{"compound": "LiPd", "space_group": "P-6m2, #187", "method": "DFT (PBEsol)", "formation energy [eV/atom]": -0.40}